HSEsol gives Ti1 V3 (Cmcm) a calculated E<sub>g</sub> of 0.00 eV.
r2SCAN gives a (11-20)-oriented Ag1 Ga1 Zn1 surface (P3m1) (4.4 Å thick film) a calculated E<sub>g</sub> of 0.00 eV.